DFT results

Within vdW-DF-cx, trirutile CoO6Sb2 is found to have a formation energy of -1.32 eV/atom.